Simulation summary

hexagonal molybdenum disilicide [No. 180], C40 structure, uniaxial tension along [10-10], all other stress components relaxed / RPBE (remark: treated as a metal, though r2SCAN gives it a small gap) / tensile stress (true) at 13.9% extension: 22.4 GPa / tensile stress (true) at 15% extension: 22.3 GPa / tensile stress (true) at 16.2% extension: 21.8 GPa / tensile stress (true) at 17.5% extension: 20.6 GPa
initially bare TiN(100), then modified (N replaced by 3 F: 1.4 per nm²), recoil ejection of TiF from the surface, kick along the outward normal to the group TiF as a whole, which has 4 Ti-N and 1 Ti-F bonds to the surface and whose Ti lies 1.79 Å below the highest atom, 0.71 nm² cell at 0 K / r2SCAN molecular dynamics (remark: not checked against measurements; the threshold for a recoil of one of its atoms alone could be quite different) / minimum recoil energy for ejection: 8.18 eV / ratio of threshold recoil energy to frozen-atom removal energy: 1.14
magnesium oxide, F incorporated on the O sublattice complexed with Sc incorporated on the Mg sublattice (F_O–Sc_Mg), most stable geometry for each charge state / DFT-HSE06 (remark: the spin is unsure; the supercell may bias an open shell's anisotropy; not checked against measurements) / min. slope of formation energy vs. (001) biaxial tensile strain across orientational variants of the defect, charge 0: -231 meV/% / largest (most positive or least negative) strain derivative of the formation energy among defect orientations, (001) biaxial tension, q = 0: -167 meV/% / dE_f/dε for uniaxial stress ∥ [110] (ε > 0 in tension, q = 0, min. over orientations): -141 meV/% / maximum ∂E_form/∂ε over orientations, uniaxial tension along [110] with lateral relaxation, charge state 0: -50 meV/%
diffusion of the pair of substitutional Mg and a vacancy on Al sites along the (211) twin boundary in θ-CuAl2 / DFT-r2SCAN (remark: not checked against measurements) / E_seg relative to the same defect in bulk CuAl2 (negative = bound): -0.47 eV
reaction 7 Ti5Si3(s) + SiH3N(CH3)2(g) → 11/2 Ti5Si4(s) + 9/2 TiH2(s) + 2 TiC(s) + TiN(s) / r2SCAN+rVV10//rev-vdW-DF2 (remark: not checked against measurements) / ZPE-uncorrected reaction energy (electronic energies only): -10.08 eV / Gibbs reaction energy at 200 °C, all gases at 1 bar each: -8.89 eV / Gibbs reaction energy at 300 °C, all gases at 1 bar each: -8.56 eV / Gibbs reaction energy at 400 °C, all gases at 1 bar each: -8.21 eV
baddeleyite-type HfO2 (P21/c) containing compensating V_O on 1.56% of the O sublattice and 6.25% La (cation basis) that fills in turn neighboring cation planes whose normal is the polar phase's b axis, unstrained Hf30La2O63 supercell / HSE06 on r2SCAN+rVV10 geometries (remark: not checked against measurements) / highest occupied electronic level measured from that of the polar Pca2_1 structure, with energies lined up at the anions: -0.08 eV / lowest unoccupied level relative to that of the polar Pca21 phase, aligned at the anions: -0.03 eV
MgZnO2:Ce (space group Pmc2₁) with Ce substituting 12.5% of Mg, [Ce_Mg] = 2.6×10²¹ cm⁻³, ordered alloy, periodically repeated neutral dopants, lattice constants fixed at the undoped r2SCAN values, no SOC / TASK on r2SCAN geometries (remark: not checked against measurements) / mean energy of the minority-spin Ce f level in the conduction band (above the valence band edge): 6.69 eV / bottom of the minority-spin Ce f level in the conduction band (above the valence band edge): 5.88 eV / top of the minority-spin Ce f level in the conduction band (above the valence band edge): 8.61 eV / filling of the minority-spin Ce f level in the conduction band: 0.0 % / share on Ce of the minority-spin Ce f level in the conduction band: 82 %
zircon (ZrSiO4), N incorporated on the O sublattice complexed with Y incorporated on the Zr sublattice (N_O–Y_Zr), most stable geometry for each charge state / DD-r2SCAN (remark: the pair may not be bound; not checked against measurements) / relaxation volume at charge -1, Fermi level at the top of the valence band: 11.0 Å3 / Ω_rel for q = -1 with E_F at the conduction-band minimum: 6.7 Å3
bare β-Si3N4(0001), N atom (in C6H18N3Si; bonded to 2 C and Si, and to Si of the surface; N-C 1.49 Å, N-Si 2.09 Å, N-surface Si 1.80 Å) of reacted SiH(NMe2)3 (split into C6H18N3Si (on N and Si) and H (on N)), coverage 0.67 per nm² / r2SCAN ΔSCF on r2SCAN+rVV10 geometries (remark: not checked against measurements; the surface is metastable, as it has a lower form; other products may be lower) / N 1s XPS chemical shift vs. gas-phase SiH[N(CH3)2]3 (N bonded to 2 C and Si): 1.20 eV / ΔBE_initial(N 1s) vs. N bonded to 2 C and Si in SiH(NMe2)3(g): 2.67 eV / ΔE_FS, final-state part of the N 1s CLS referenced to N bound to 2 C and Si in gaseous HSi(NMe2)3: -1.47 eV
amorphous InGaZnO_x (In/Ga/Zn molar ratio 1/4/1), In atom (with a share of the trapped electrons; neighbours O at 2.08, 2.11, 2.26 and 2.34 Å; nearest metal Ga at 2.62 Å; 5.64 Å from the defect) at interstitial H (charge -1; as a hydroxyl; nearest metals Zn at 2.4 Å, Ga at 2.4 Å, Ga at 2.4 Å, Ga at 2.5 Å and Ga at 2.7 Å) / LAK ΔSCF on r2SCAN geometries (remark: not checked against measurements; a learned potential made the glass; metals trap two of the electrons, and in HSE06 such forms are almost never as stable as charge +1; includes a lasting rearrangement of the glass; without the cell's charged background, about 0.2 eV higher per unit of positive charge) / indium 3d core-level binding energy minus its mean value in the film without defects: -0.63 eV
o-hafnium oxide [No. 29], Ti incorporated on the Hf sublattice complexed with Zr incorporated on the Hf sublattice (Ti_Hf–Zr_Hf), charge -2, spin 1, about C1 symmetry, nucleus: Hf with 7 O at 2.06 to 2.28 Å, 3.51 Å from the atom with the most spin / r2SCAN on HSE06 geometries (remark: hardly checked against measurements for such a metal; the electron may be partly the host's own; the isotropic part lacks core polarization) / ¹⁷⁷Hf isotropic hyperfine parameter a_iso: 2.57 MHz / ¹⁷⁷Hf anisotropic hyperfine parameter b (A∥ = a + 2b): 0.13 MHz
diamond (carbon), substitutional Y impurity (Y_C), charge 0, spin 1/2, about Cs symmetry, nucleus: C with 3 C at 1.46 to 1.50 Å and 1 Y at 1.94 Å, with the most spin, mean of 2 alike / PBEsol on HSE06 geometries / isotropic ¹³C hyperfine coupling constant: 27.0 MHz / dipolar part of the ¹³C hyperfine interaction, (A∥ − A_iso)/2: 35.3 MHz / ∫(ρ↑ − ρ↓) dV over the atom's Voronoi cell: 0.274 electrons